{"compound": "Li2RhSb", "space_group": "F-43m", "method": "PBEsol", "remark": "doubtful: two programs disagree under PBEsol", "intrinsic resistivity at 300 K [μΩ·cm]": 15.0}
{"compound": "IrNaTe2", "space_group": "R3m", "method": "BLYP", "effective mass of electrons [m_0]": 0.23}
{"compound": "CdCo2P2", "space_group": "I4/mmm", "method": "vdW-DF3-opt1", "remark": "without LO-TO splitting", "highest optical phonon frequency at Γ [cm-1]": 463}
{"compound": "BaMgAu2Zn2", "space_group": "P-3m1", "system": "on the lattice of BaMgAu2Al2", "method": "r2SCAN", "remark": "doubtful", "phonon-limited resistivity along the c axis at 300 K [μΩ·cm]": 204.1}